First-principles data

DFT-r2SCAN predicts that B1 strontium monoxide(100) surface has a surface energy per unit area of 0.62 J/m2.
DFT-r2SCAN gives cubic TiFe3Co8Ge4(110) surface (space group Pm-3m) a surface energy per unit area of 2.05 J/m2.